{"formula": "Hf3SiO", "sg": "#63", "xc": "r²SCAN", "longest distance from Si to its first shell of neighbours [Å]": 2.783}
{"formula": "SiI3At", "sg": "#31", "case": "at 4 GPa", "xc": "HSE06+D3", "longest distance from Si to its first shell of neighbours [Å]": 2.490, "change in volume [%]": -29.32}